Computed values

Compound & Space group & Case & Theory & Result \\
\hline
HfZr2TiN2 & Amm2 & - & mBEEF & atomic volume 14.8 Å3/atom \\
Ir₅Au & Cmmm & (100) biaxial strain, ε = -1% & r2SCAN & maximum distance from Au to its first-shell neighbors 2.818 Å; strain along the (100) plane normal 0.936 % \\
HfTaO₄ & P4/nmm & - & r2SCAN & atomic volume 10.5 Å3/atom \\
Ru₃Ir₂Co₅ & P3m1 & - & PET-OMat-S (machine-learned potential) & frequency of the lowest Γ-point optical mode (negative values denote imaginary frequencies) 40.15 cm^-1 \\